Relaxed structures from a DFT study of an adlayer of CHC on Rh(100)

They can include metastable forms and reference structures, such as a clean host or a free molecule. Learned potentials proposed many of the starting structures, and made any amorphous part.

A slab (C20H10Rh80), relaxed in rev-vdW-DF2 with the first 48 atoms held:
110
Lattice="10.7803 0 0 0 10.7803 0 0 0 25" pbc="T T F"
Rh 0 0 6
Rh 2.695 0 6
Rh 5.39 0 6
Rh 8.085 0 6
Rh 0 2.695 6
Rh 2.695 2.695 6
Rh 5.39 2.695 6
Rh 8.085 2.695 6
Rh 0 5.39 6
Rh 2.695 5.39 6
Rh 5.39 5.39 6
Rh 8.085 5.39 6
Rh 0 8.085 6
Rh 2.695 8.085 6
Rh 5.39 8.085 6
Rh 8.085 8.085 6
Rh 1.347 1.347 7.906
Rh 4.043 1.347 7.906
Rh 6.738 1.347 7.906
Rh 9.433 1.347 7.906
Rh 1.347 4.043 7.906
Rh 4.043 4.043 7.906
Rh 6.738 4.043 7.906
Rh 9.433 4.043 7.906
Rh 1.347 6.738 7.906
Rh 4.043 6.738 7.906
Rh 6.738 6.738 7.906
Rh 9.433 6.738 7.906
Rh 1.347 9.433 7.906
Rh 4.043 9.433 7.906
Rh 6.738 9.433 7.906
Rh 9.433 9.433 7.906
Rh 0 0 9.811
Rh 2.695 0 9.811
Rh 5.39 0 9.811
Rh 8.085 0 9.811
Rh 0 2.695 9.811
Rh 2.695 2.695 9.811
Rh 5.39 2.695 9.811
Rh 8.085 2.695 9.811
Rh 0 5.39 9.811
Rh 2.695 5.39 9.811
Rh 5.39 5.39 9.811
Rh 8.085 5.39 9.811
Rh 0 8.085 9.811
Rh 2.695 8.085 9.811
Rh 5.39 8.085 9.811
Rh 8.085 8.085 9.811
Rh 1.342 1.347 11.718
Rh 4.04 1.347 11.716
Rh 6.732 1.347 11.718
Rh 9.431 1.347 11.716
Rh 4.043 4.044 11.653
Rh 9.434 4.044 11.653
Rh 1.35 4.068 11.686
Rh 6.74 4.068 11.686
Rh 1.344 6.738 11.711
Rh 4.039 6.738 11.722
Rh 6.734 6.738 11.711
Rh 9.429 6.738 11.722
Rh 1.35 9.407 11.686
Rh 4.043 9.432 11.654
Rh 6.74 9.407 11.687
Rh 9.434 9.432 11.654
Rh 2.672 0.063 13.731
Rh 5.388 0.059 13.735
Rh 8.062 0.063 13.73
Rh 10.778 0.059 13.735
Rh 2.672 2.633 13.729
Rh 5.388 2.637 13.733
Rh 8.062 2.633 13.729
Rh 10.778 2.637 13.733
Rh 2.675 5.384 13.817
Rh 5.383 5.386 13.82
Rh 8.066 5.384 13.818
Rh 10.773 5.386 13.82
Rh 2.675 8.091 13.818
Rh 5.383 8.089 13.82
Rh 8.066 8.091 13.818
Rh 10.773 8.089 13.82
C 4.031 4.086 14.583
C 9.421 4.087 14.583
C 4.03 9.388 14.583
C 9.421 9.388 14.583
C 1.341 4.245 14.74
C 6.732 4.246 14.741
C 1.341 9.229 14.742
C 6.731 9.228 14.742
C 4.445 6.737 14.886
C 9.837 6.737 14.887
C 4.028 2.895 15.248
C 9.418 2.895 15.248
C 4.027 10.579 15.249
C 9.417 10.579 15.249
C 1.337 2.969 15.251
C 6.727 2.97 15.251
C 3.129 6.736 15.314
C 8.521 6.737 15.314
C 1.337 10.505 15.252
C 6.727 10.504 15.252
H 1.337 0.132 16.265
H 4.026 0.146 16.282
H 6.727 0.132 16.264
H 9.416 0.145 16.282
H 4.027 2.547 16.281
H 9.417 2.548 16.28
H 1.337 2.56 16.262
H 6.727 2.561 16.262
H 2.686 6.735 16.311
H 8.077 6.736 16.311

A slab (C20H10Rh80), relaxed in rev-vdW-DF2 with the first 48 atoms held:
110
Lattice="10.7803 0 0 0 10.7803 0 0 0 25" pbc="T T F"
Rh 0 0 6
Rh 2.695 0 6
Rh 5.39 0 6
Rh 8.085 0 6
Rh 0 2.695 6
Rh 2.695 2.695 6
Rh 5.39 2.695 6
Rh 8.085 2.695 6
Rh 0 5.39 6
Rh 2.695 5.39 6
Rh 5.39 5.39 6
Rh 8.085 5.39 6
Rh 0 8.085 6
Rh 2.695 8.085 6
Rh 5.39 8.085 6
Rh 8.085 8.085 6
Rh 1.347 1.347 7.906
Rh 4.043 1.347 7.906
Rh 6.738 1.347 7.906
Rh 9.433 1.347 7.906
Rh 1.347 4.043 7.906
Rh 4.043 4.043 7.906
Rh 6.738 4.043 7.906
Rh 9.433 4.043 7.906
Rh 1.347 6.738 7.906
Rh 4.043 6.738 7.906
Rh 6.738 6.738 7.906
Rh 9.433 6.738 7.906
Rh 1.347 9.433 7.906
Rh 4.043 9.433 7.906
Rh 6.738 9.433 7.906
Rh 9.433 9.433 7.906
Rh 0 0 9.811
Rh 2.695 0 9.811
Rh 5.39 0 9.811
Rh 8.085 0 9.811
Rh 0 2.695 9.811
Rh 2.695 2.695 9.811
Rh 5.39 2.695 9.811
Rh 8.085 2.695 9.811
Rh 0 5.39 9.811
Rh 2.695 5.39 9.811
Rh 5.39 5.39 9.811
Rh 8.085 5.39 9.811
Rh 0 8.085 9.811
Rh 2.695 8.085 9.811
Rh 5.39 8.085 9.811
Rh 8.085 8.085 9.811
Rh 1.342 1.341 11.714
Rh 6.732 1.335 11.721
Rh 4.05 1.35 11.698
Rh 9.419 1.357 11.695
Rh 4.046 4.044 11.651
Rh 9.435 4.048 11.65
Rh 1.351 4.064 11.687
Rh 6.744 4.063 11.683
Rh 1.348 6.735 11.718
Rh 4.032 6.741 11.736
Rh 6.734 6.734 11.708
Rh 9.437 6.742 11.731
Rh 1.35 9.398 11.69
Rh 4.04 9.428 11.663
Rh 6.738 9.405 11.691
Rh 9.431 9.434 11.654
Rh 2.678 0.04 13.697
Rh 10.764 0.056 13.69
Rh 2.682 2.608 13.726
Rh 5.394 2.62 13.731
Rh 8.065 2.626 13.725
Rh 10.777 2.626 13.726
Rh 5.373 0.048 13.759
Rh 8.061 0.062 13.753
Rh 0.002 5.373 13.835
Rh 2.68 5.353 13.825
Rh 5.397 5.36 13.798
Rh 8.075 5.374 13.813
Rh 5.378 8.083 13.821
Rh 8.058 8.091 13.814
Rh 10.765 8.076 13.835
Rh 2.655 8.05 13.905
C 4.038 4.062 14.576
C 9.429 4.075 14.587
C 4.018 9.368 14.606
C 9.414 9.392 14.575
C 6.742 4.218 14.725
C 6.726 9.242 14.737
C 1.321 9.919 14.743
C 1.345 4.223 14.755
C 4.524 6.704 14.896
C 9.773 6.718 14.858
C 1.341 2.937 15.245
C 4.036 2.874 15.248
C 9.419 2.88 15.246
C 6.731 2.95 15.251
C 3.208 6.667 15.328
C 8.475 6.732 15.32
C 1.298 8.677 15.327
C 6.722 10.504 15.275
C 3.983 10.555 15.272
C 9.457 10.566 15.262
H 1.337 2.498 16.244
H 3.958 0.126 16.303
H 6.722 0.121 16.291
H 9.48 0.124 16.297
H 4.033 2.529 16.28
H 6.735 2.543 16.263
H 9.421 2.528 16.276
H 2.813 6.62 16.345
H 8.028 6.73 16.315
H 1.25 8.351 16.367

A slab (C20H10Rh80), relaxed in rev-vdW-DF2 with the first 48 atoms held:
110
Lattice="10.7803 0 0 0 10.7803 0 0 0 25" pbc="T T F"
Rh 0 0 6
Rh 2.695 0 6
Rh 5.39 0 6
Rh 8.085 0 6
Rh 0 2.695 6
Rh 2.695 2.695 6
Rh 5.39 2.695 6
Rh 8.085 2.695 6
Rh 0 5.39 6
Rh 2.695 5.39 6
Rh 5.39 5.39 6
Rh 8.085 5.39 6
Rh 0 8.085 6
Rh 2.695 8.085 6
Rh 5.39 8.085 6
Rh 8.085 8.085 6
Rh 1.347 1.347 7.906
Rh 4.043 1.347 7.906
Rh 6.738 1.347 7.906
Rh 9.433 1.347 7.906
Rh 1.347 4.043 7.906
Rh 4.043 4.043 7.906
Rh 6.738 4.043 7.906
Rh 9.433 4.043 7.906
Rh 1.347 6.738 7.906
Rh 4.043 6.738 7.906
Rh 6.738 6.738 7.906
Rh 9.433 6.738 7.906
Rh 1.347 9.433 7.906
Rh 4.043 9.433 7.906
Rh 6.738 9.433 7.906
Rh 9.433 9.433 7.906
Rh 0 0 9.811
Rh 2.695 0 9.811
Rh 5.39 0 9.811
Rh 8.085 0 9.811
Rh 0 2.695 9.811
Rh 2.695 2.695 9.811
Rh 5.39 2.695 9.811
Rh 8.085 2.695 9.811
Rh 0 5.39 9.811
Rh 2.695 5.39 9.811
Rh 5.39 5.39 9.811
Rh 8.085 5.39 9.811
Rh 0 8.085 9.811
Rh 2.695 8.085 9.811
Rh 5.39 8.085 9.811
Rh 8.085 8.085 9.811
Rh 1.348 1.348 11.713
Rh 4.042 1.347 11.716
Rh 6.738 1.348 11.723
Rh 9.433 1.347 11.716
Rh 4.044 4.044 11.654
Rh 9.432 4.043 11.654
Rh 1.348 4.073 11.696
Rh 6.738 4.064 11.678
Rh 1.348 6.737 11.71
Rh 4.044 6.737 11.722
Rh 6.738 6.737 11.71
Rh 9.432 6.737 11.722
Rh 1.347 9.402 11.696
Rh 4.043 9.431 11.653
Rh 6.737 9.411 11.678
Rh 9.432 9.432 11.653
Rh 0.01 0.062 13.728
Rh 2.685 0.062 13.728
Rh 5.401 0.06 13.736
Rh 8.074 0.06 13.736
Rh 0.011 2.633 13.729
Rh 2.685 2.634 13.729
Rh 5.401 2.635 13.736
Rh 8.075 2.635 13.736
Rh 0.009 5.386 13.824
Rh 2.687 5.386 13.825
Rh 5.394 5.383 13.816
Rh 8.082 5.383 13.816
Rh 0.008 8.089 13.822
Rh 2.686 8.089 13.823
Rh 5.393 8.092 13.816
Rh 8.082 8.092 13.815
C 4.042 4.086 14.585
C 9.433 4.086 14.584
C 4.042 9.39 14.582
C 9.433 9.39 14.582
C 1.348 4.231 14.73
C 1.347 9.244 14.729
C 6.738 4.265 14.755
C 6.738 9.208 14.756
C 4.455 6.737 14.877
C 9.021 6.738 14.877
C 4.039 10.581 15.249
C 9.435 10.581 15.249
C 4.04 2.894 15.25
C 9.436 2.895 15.25
C 1.348 2.961 15.252
C 6.738 2.982 15.253
C 3.144 6.739 15.32
C 10.331 6.738 15.32
C 1.347 10.514 15.25
C 6.737 10.491 15.252
H 1.347 0.142 16.262
H 4.033 0.146 16.282
H 6.737 0.119 16.265
H 9.44 0.146 16.282
H 1.348 2.554 16.264
H 4.037 2.55 16.284
H 6.738 2.575 16.266
H 9.439 2.551 16.284
H 2.725 6.741 16.328
H 10.752 6.74 16.327

A slab (C20H10Rh80), relaxed in rev-vdW-DF2 with the first 48 atoms held:
110
Lattice="10.7803 0 0 0 10.7803 0 0 0 25" pbc="T T F"
Rh 0 0 6
Rh 2.695 0 6
Rh 5.39 0 6
Rh 8.085 0 6
Rh 0 2.695 6
Rh 2.695 2.695 6
Rh 5.39 2.695 6
Rh 8.085 2.695 6
Rh 0 5.39 6
Rh 2.695 5.39 6
Rh 5.39 5.39 6
Rh 8.085 5.39 6
Rh 0 8.085 6
Rh 2.695 8.085 6
Rh 5.39 8.085 6
Rh 8.085 8.085 6
Rh 1.347 1.347 7.906
Rh 4.043 1.347 7.906
Rh 6.738 1.347 7.906
Rh 9.433 1.347 7.906
Rh 1.347 4.043 7.906
Rh 4.043 4.043 7.906
Rh 6.738 4.043 7.906
Rh 9.433 4.043 7.906
Rh 1.347 6.738 7.906
Rh 4.043 6.738 7.906
Rh 6.738 6.738 7.906
Rh 9.433 6.738 7.906
Rh 1.347 9.433 7.906
Rh 4.043 9.433 7.906
Rh 6.738 9.433 7.906
Rh 9.433 9.433 7.906
Rh 0 0 9.811
Rh 2.695 0 9.811
Rh 5.39 0 9.811
Rh 8.085 0 9.811
Rh 0 2.695 9.811
Rh 2.695 2.695 9.811
Rh 5.39 2.695 9.811
Rh 8.085 2.695 9.811
Rh 0 5.39 9.811
Rh 2.695 5.39 9.811
Rh 5.39 5.39 9.811
Rh 8.085 5.39 9.811
Rh 0 8.085 9.811
Rh 2.695 8.085 9.811
Rh 5.39 8.085 9.811
Rh 8.085 8.085 9.811
Rh 4.044 1.332 11.692
Rh 6.758 1.344 11.707
Rh 9.415 1.334 11.699
Rh 1.335 1.352 11.709
Rh 6.714 4.037 11.696
Rh 9.445 4.006 11.708
Rh 1.37 4.052 11.707
Rh 4.005 4.055 11.697
Rh 6.757 6.733 11.681
Rh 9.4 6.716 11.704
Rh 1.341 6.755 11.685
Rh 4.056 6.751 11.708
Rh 1.385 9.441 11.699
Rh 6.731 9.433 11.691
Rh 9.442 9.417 11.675
Rh 4.045 9.46 11.73
Rh 5.326 2.754 13.613
Rh 0.006 8.075 13.63
Rh 0.014 10.771 13.646
Rh 10.717 2.688 13.745
Rh 8.1 5.334 13.717
Rh 0.002 5.384 13.67
Rh 5.395 5.408 13.739
Rh 5.387 8.067 13.657
Rh 8.149 10.63 13.725
Rh 2.716 0.003 13.827
Rh 2.644 2.763 13.779
Rh 2.678 5.361 13.793
Rh 8.127 7.911 13.823
Rh 2.692 8.114 13.828
Rh 5.466 0.035 13.919
Rh 7.999 2.561 13.885
C 6.734 9.384 14.546
C 4.057 1.258 14.621
C 6.673 3.889 14.612
C 1.28 6.901 14.624
C 1.267 1.117 14.666
C 9.482 4.307 14.69
C 4.072 6.929 14.652
C 9.593 9.614 14.704
C 7.198 1.15 15.062
C 4.077 2.484 15.229
C 1.284 2.345 15.268
C 9.397 3.088 15.303
C 6.762 5.066 15.28
C 1.251 5.7 15.272
C 4.062 5.721 15.285
C 6.687 8.234 15.272
C 9.556 8.363 15.261
C 2.709 9.434 15.428
C 6.351 0.692 15.911
H 4.161 2.873 16.243
H 1.257 2.704 16.297
H 9.463 2.711 16.323
H 1.202 5.34 16.299
H 4.097 5.357 16.312
H 6.769 5.44 16.301
H 6.574 7.933 16.312
H 9.679 7.961 16.267
C 2.701 9.446 16.667
H 5.854 0.636 16.867
H 2.672 9.473 17.738

A slab (C24H12Rh80), relaxed in rev-vdW-DF2 with the first 48 atoms held:
116
Lattice="10.7803 0 0 0 10.7803 0 0 0 25" pbc="T T F"
Rh 0 0 6
Rh 2.695 0 6
Rh 5.39 0 6
Rh 8.085 0 6
Rh 0 2.695 6
Rh 2.695 2.695 6
Rh 5.39 2.695 6
Rh 8.085 2.695 6
Rh 0 5.39 6
Rh 2.695 5.39 6
Rh 5.39 5.39 6
Rh 8.085 5.39 6
Rh 0 8.085 6
Rh 2.695 8.085 6
Rh 5.39 8.085 6
Rh 8.085 8.085 6
Rh 1.347 1.347 7.906
Rh 4.043 1.347 7.906
Rh 6.738 1.347 7.906
Rh 9.433 1.347 7.906
Rh 1.347 4.043 7.906
Rh 4.043 4.043 7.906
Rh 6.738 4.043 7.906
Rh 9.433 4.043 7.906
Rh 1.347 6.738 7.906
Rh 4.043 6.738 7.906
Rh 6.738 6.738 7.906
Rh 9.433 6.738 7.906
Rh 1.347 9.433 7.906
Rh 4.043 9.433 7.906
Rh 6.738 9.433 7.906
Rh 9.433 9.433 7.906
Rh 0 0 9.811
Rh 2.695 0 9.811
Rh 5.39 0 9.811
Rh 8.085 0 9.811
Rh 0 2.695 9.811
Rh 2.695 2.695 9.811
Rh 5.39 2.695 9.811
Rh 8.085 2.695 9.811
Rh 0 5.39 9.811
Rh 2.695 5.39 9.811
Rh 5.39 5.39 9.811
Rh 8.085 5.39 9.811
Rh 0 8.085 9.811
Rh 2.695 8.085 9.811
Rh 5.39 8.085 9.811
Rh 8.085 8.085 9.811
Rh 4.043 1.316 11.676
Rh 9.433 1.316 11.676
Rh 1.347 1.37 11.714
Rh 6.738 1.37 11.714
Rh 4.043 4.021 11.714
Rh 9.433 4.021 11.714
Rh 1.348 4.074 11.676
Rh 6.738 4.074 11.676
Rh 1.348 6.706 11.676
Rh 6.738 6.706 11.676
Rh 4.043 6.76 11.714
Rh 9.433 6.76 11.714
Rh 1.348 9.411 11.714
Rh 6.738 9.411 11.714
Rh 4.043 9.464 11.676
Rh 9.433 9.464 11.676
Rh 0 2.696 13.719
Rh 2.696 2.696 13.719
Rh 5.391 2.696 13.719
Rh 8.086 2.696 13.719
Rh 0.001 8.086 13.719
Rh 2.696 8.086 13.719
Rh 5.391 8.086 13.719
Rh 8.086 8.086 13.719
Rh 2.697 0.001 13.779
Rh 5.388 0.001 13.781
Rh 8.087 0.001 13.779
Rh 10.778 0.001 13.781
Rh 0.002 5.391 13.779
Rh 2.693 5.391 13.781
Rh 5.392 5.391 13.779
Rh 8.083 5.391 13.781
C 1.347 1.25 14.607
C 6.738 1.25 14.607
C 4.043 4.142 14.607
C 9.433 4.143 14.607
C 4.043 6.64 14.607
C 9.433 6.64 14.607
C 1.347 9.533 14.607
C 6.738 9.532 14.607
C 1.348 2.414 15.278
C 6.739 2.414 15.278
C 4.043 2.978 15.278
C 9.434 2.978 15.278
C 4.043 7.804 15.278
C 9.434 7.804 15.278
C 1.348 8.368 15.278
C 6.739 8.368 15.278
C 4.043 0.001 15.399
C 9.433 0.001 15.399
C 1.347 5.391 15.399
C 6.738 5.392 15.399
H 4.044 2.522 16.262
H 9.434 2.523 16.262
H 1.349 2.87 16.262
H 6.739 2.869 16.262
H 1.349 7.913 16.262
H 6.739 7.912 16.262
H 4.044 8.259 16.262
H 9.434 8.26 16.262
C 4.039 0.002 16.64
C 9.428 0.002 16.64
C 1.344 5.392 16.64
C 6.734 5.392 16.64
H 4.031 0.005 17.712
H 9.421 0.003 17.712
H 1.337 5.394 17.712
H 6.727 5.394 17.712

A slab (C24H12Rh80), relaxed in rev-vdW-DF2 with the first 48 atoms held:
116
Lattice="10.7803 0 0 0 10.7803 0 0 0 25" pbc="T T F"
Rh 0 0 6
Rh 2.695 0 6
Rh 5.39 0 6
Rh 8.085 0 6
Rh 0 2.695 6
Rh 2.695 2.695 6
Rh 5.39 2.695 6
Rh 8.085 2.695 6
Rh 0 5.39 6
Rh 2.695 5.39 6
Rh 5.39 5.39 6
Rh 8.085 5.39 6
Rh 0 8.085 6
Rh 2.695 8.085 6
Rh 5.39 8.085 6
Rh 8.085 8.085 6
Rh 1.347 1.347 7.906
Rh 4.043 1.347 7.906
Rh 6.738 1.347 7.906
Rh 9.433 1.347 7.906
Rh 1.347 4.043 7.906
Rh 4.043 4.043 7.906
Rh 6.738 4.043 7.906
Rh 9.433 4.043 7.906
Rh 1.347 6.738 7.906
Rh 4.043 6.738 7.906
Rh 6.738 6.738 7.906
Rh 9.433 6.738 7.906
Rh 1.347 9.433 7.906
Rh 4.043 9.433 7.906
Rh 6.738 9.433 7.906
Rh 9.433 9.433 7.906
Rh 0 0 9.811
Rh 2.695 0 9.811
Rh 5.39 0 9.811
Rh 8.085 0 9.811
Rh 0 2.695 9.811
Rh 2.695 2.695 9.811
Rh 5.39 2.695 9.811
Rh 8.085 2.695 9.811
Rh 0 5.39 9.811
Rh 2.695 5.39 9.811
Rh 5.39 5.39 9.811
Rh 8.085 5.39 9.811
Rh 0 8.085 9.811
Rh 2.695 8.085 9.811
Rh 5.39 8.085 9.811
Rh 8.085 8.085 9.811
Rh 4.042 1.316 11.676
Rh 9.433 1.316 11.676
Rh 1.347 1.369 11.714
Rh 6.737 1.369 11.714
Rh 4.042 4.021 11.714
Rh 9.432 4.021 11.714
Rh 1.347 4.074 11.676
Rh 6.737 4.074 11.676
Rh 1.347 6.706 11.676
Rh 6.737 6.706 11.676
Rh 4.042 6.76 11.714
Rh 9.432 6.759 11.714
Rh 1.347 9.411 11.714
Rh 6.737 9.411 11.714
Rh 4.042 9.464 11.676
Rh 9.433 9.464 11.676
Rh -0.001 2.695 13.719
Rh 2.695 2.695 13.719
Rh 5.39 2.696 13.72
Rh 8.085 2.695 13.719
Rh -0.001 8.086 13.719
Rh 2.695 8.085 13.719
Rh 5.39 8.085 13.719
Rh 8.085 8.085 13.719
Rh 2.698 0 13.781
Rh 5.389 0 13.779
Rh 8.088 0 13.78
Rh 10.779 0 13.78
Rh 0.001 5.39 13.779
Rh 2.692 5.39 13.78
Rh 5.391 5.39 13.779
Rh 8.082 5.39 13.78
C 1.348 1.249 14.607
C 6.738 1.249 14.607
C 4.042 4.142 14.607
C 9.432 4.142 14.607
C 4.042 6.639 14.607
C 9.432 6.639 14.607
C 1.348 9.532 14.607
C 6.738 9.532 14.607
C 1.347 2.413 15.278
C 6.737 2.413 15.278
C 4.042 2.978 15.278
C 9.432 2.978 15.278
C 4.042 7.804 15.277
C 9.432 7.803 15.277
C 1.347 8.367 15.277
C 6.737 8.367 15.277
C 4.043 0 15.399
C 9.435 0 15.399
C 1.348 5.39 15.399
C 6.738 5.39 15.398
H 4.042 2.522 16.262
H 9.432 2.522 16.262
H 1.347 2.869 16.262
H 6.738 2.869 16.262
H 1.347 7.911 16.262
H 6.738 7.912 16.262
H 4.042 8.26 16.262
H 9.432 8.259 16.262
C 4.046 0 16.64
C 9.428 0 16.64
C 1.344 5.391 16.64
C 6.735 5.391 16.639
H 4.049 0 17.712
H 9.421 0 17.712
H 1.338 5.392 17.712
H 6.73 5.392 17.712

A slab (C24H12Rh80), relaxed in rev-vdW-DF2 with the first 48 atoms held:
116
Lattice="10.7803 0 0 0 10.7803 0 0 0 25" pbc="T T F"
Rh 0 0 6
Rh 2.695 0 6
Rh 5.39 0 6
Rh 8.085 0 6
Rh 0 2.695 6
Rh 2.695 2.695 6
Rh 5.39 2.695 6
Rh 8.085 2.695 6
Rh 0 5.39 6
Rh 2.695 5.39 6
Rh 5.39 5.39 6
Rh 8.085 5.39 6
Rh 0 8.085 6
Rh 2.695 8.085 6
Rh 5.39 8.085 6
Rh 8.085 8.085 6
Rh 1.347 1.347 7.906
Rh 4.043 1.347 7.906
Rh 6.738 1.347 7.906
Rh 9.433 1.347 7.906
Rh 1.347 4.043 7.906
Rh 4.043 4.043 7.906
Rh 6.738 4.043 7.906
Rh 9.433 4.043 7.906
Rh 1.347 6.738 7.906
Rh 4.043 6.738 7.906
Rh 6.738 6.738 7.906
Rh 9.433 6.738 7.906
Rh 1.347 9.433 7.906
Rh 4.043 9.433 7.906
Rh 6.738 9.433 7.906
Rh 9.433 9.433 7.906
Rh 0 0 9.811
Rh 2.695 0 9.811
Rh 5.39 0 9.811
Rh 8.085 0 9.811
Rh 0 2.695 9.811
Rh 2.695 2.695 9.811
Rh 5.39 2.695 9.811
Rh 8.085 2.695 9.811
Rh 0 5.39 9.811
Rh 2.695 5.39 9.811
Rh 5.39 5.39 9.811
Rh 8.085 5.39 9.811
Rh 0 8.085 9.811
Rh 2.695 8.085 9.811
Rh 5.39 8.085 9.811
Rh 8.085 8.085 9.811
Rh 4.035 1.333 11.668
Rh 9.432 1.31 11.669
Rh 1.333 1.379 11.702
Rh 6.758 1.367 11.68
Rh 4.031 4.036 11.727
Rh 9.429 4.012 11.717
Rh 1.36 4.062 11.702
Rh 6.73 4.067 11.675
Rh 1.361 6.692 11.698
Rh 6.734 6.71 11.67
Rh 4.039 6.76 11.723
Rh 9.432 6.759 11.701
Rh 1.351 9.415 11.72
Rh 6.732 9.421 11.717
Rh 4.04 9.455 11.664
Rh 9.43 9.454 11.665
Rh 5.394 2.687 13.733
Rh 8.079 2.69 13.713
Rh 10.757 2.683 13.727
Rh 10.738 5.38 13.747
Rh 0 8.068 13.721
Rh 2.69 8.081 13.736
Rh 5.395 8.097 13.739
Rh 8.084 8.078 13.711
Rh 2.661 0.008 13.764
Rh 5.396 5.45 13.763
Rh 8.055 5.388 13.779
Rh 10.747 10.734 13.767
Rh 5.423 10.771 13.762
Rh 8.107 10.752 13.788
Rh 2.676 2.744 13.903
Rh 2.615 5.401 13.986
C 1.226 1.211 14.604
C 6.831 1.233 14.616
C 4.037 1.416 14.612
C 9.398 4.14 14.602
C 9.404 6.636 14.579
C 1.334 9.514 14.617
C 6.759 9.514 14.628
C 4.465 4.078 14.711
C 4.023 6.664 14.664
C 4.056 0.273 15.334
C 1.256 2.332 15.343
C 6.73 2.387 15.294
C 9.409 2.981 15.28
C 9.433 7.79 15.268
C 4.058 7.864 15.289
C 6.75 8.347 15.292
C 1.34 8.358 15.295
C 3.284 4.065 15.382
C 6.845 5.424 15.432
C 9.432 10.759 15.417
C 1.089 5.478 15.484
H 9.394 2.527 16.264
H 6.737 2.847 16.276
H 1.329 7.903 16.279
H 6.768 7.877 16.269
H 9.429 8.23 16.259
H 4.046 8.288 16.289
H 1.157 2.696 16.36
H 3.013 4.05 16.434
H 4.052 10.721 16.369
C 6.747 5.404 16.667
C 0.923 5.498 16.714
C 9.448 10.773 16.658
H 6.61 5.398 17.73
H 9.464 10.776 17.73
H 0.725 5.533 17.767

A slab (C24H12Rh80), relaxed in rev-vdW-DF2 with the first 48 atoms held:
116
Lattice="10.7803 0 0 0 10.7803 0 0 0 25" pbc="T T F"
Rh 0 0 6
Rh 2.695 0 6
Rh 5.39 0 6
Rh 8.085 0 6
Rh 0 2.695 6
Rh 2.695 2.695 6
Rh 5.39 2.695 6
Rh 8.085 2.695 6
Rh 0 5.39 6
Rh 2.695 5.39 6
Rh 5.39 5.39 6
Rh 8.085 5.39 6
Rh 0 8.085 6
Rh 2.695 8.085 6
Rh 5.39 8.085 6
Rh 8.085 8.085 6
Rh 1.347 1.347 7.906
Rh 4.043 1.347 7.906
Rh 6.738 1.347 7.906
Rh 9.433 1.347 7.906
Rh 1.347 4.043 7.906
Rh 4.043 4.043 7.906
Rh 6.738 4.043 7.906
Rh 9.433 4.043 7.906
Rh 1.347 6.738 7.906
Rh 4.043 6.738 7.906
Rh 6.738 6.738 7.906
Rh 9.433 6.738 7.906
Rh 1.347 9.433 7.906
Rh 4.043 9.433 7.906
Rh 6.738 9.433 7.906
Rh 9.433 9.433 7.906
Rh 0 0 9.811
Rh 2.695 0 9.811
Rh 5.39 0 9.811
Rh 8.085 0 9.811
Rh 0 2.695 9.811
Rh 2.695 2.695 9.811
Rh 5.39 2.695 9.811
Rh 8.085 2.695 9.811
Rh 0 5.39 9.811
Rh 2.695 5.39 9.811
Rh 5.39 5.39 9.811
Rh 8.085 5.39 9.811
Rh 0 8.085 9.811
Rh 2.695 8.085 9.811
Rh 5.39 8.085 9.811
Rh 8.085 8.085 9.811
Rh 4.048 1.321 11.671
Rh 9.421 1.305 11.699
Rh 1.349 1.374 11.708
Rh 6.744 1.365 11.723
Rh 4.047 4.021 11.71
Rh 9.432 4.015 11.715
Rh 1.35 4.073 11.671
Rh 6.742 4.072 11.673
Rh 1.346 6.709 11.673
Rh 4.025 6.742 11.682
Rh 6.745 6.72 11.686
Rh 9.433 6.766 11.717
Rh 1.349 9.415 11.711
Rh 6.753 9.424 11.727
Rh 4.041 9.466 11.668
Rh 9.427 9.463 11.699
Rh 5.342 8.086 13.603
Rh 0.003 2.698 13.722
Rh 2.704 2.708 13.71
Rh 5.399 2.7 13.726
Rh 8.088 2.677 13.728
Rh 0.022 8.083 13.725
Rh 2.7 8.086 13.719
Rh 0.05 0.006 13.751
Rh 2.732 0.01 13.778
Rh 5.412 0.031 13.759
Rh 0.01 5.38 13.759
Rh 2.701 5.398 13.779
Rh 5.399 5.4 13.76
Rh 8.082 5.4 13.766
Rh 8.084 8.124 13.791
Rh 8.168 10.764 14.018
C 1.388 1.264 14.586
C 9.425 4.149 14.596
C 4.055 4.154 14.602
C 4.066 6.649 14.591
C 9.441 6.626 14.571
C 6.402 9.344 14.613
C 1.386 9.535 14.599
C 6.76 1.247 14.685
C 1.353 2.42 15.271
C 6.723 2.456 15.286
C 4.047 2.993 15.276
C 9.435 2.997 15.284
C 4.109 7.816 15.251
C 9.493 7.755 15.294
C 1.368 8.379 15.284
C 4.003 0.043 15.402
C 1.353 5.395 15.39
C 6.748 5.553 15.374
C 7.509 9.357 15.378
C 9.673 0.092 15.493
H 6.736 2.965 16.247
H 4.154 8.292 16.224
H 4.038 2.543 16.263
H 9.44 2.558 16.275
H 1.357 2.863 16.26
H 1.378 7.931 16.272
H 9.573 8.12 16.31
H 7.743 9.308 16.435
C 4.086 0.035 16.639
C 1.333 5.397 16.631
C 6.73 5.679 16.608
C 9.859 0.114 16.721
H 4.194 0.034 17.706
H 1.312 5.396 17.703
H 6.703 5.805 17.672
H 10.077 0.159 17.77
